Compound & Space group & Method & V/N [Å³ per atom] \\
\hline
GdCoPb5 & P4/mmm & SevenNet-l3i5 (machine-learned potential) & 26.9 \\